Calculated properties

Task: estimate the DFT (r2SCAN) result for hexagonal Y4GeN3 in P63/mmc.
Answer: interband ε2 (3 eV) 6.3 and interband ε2 (5 eV) 5.0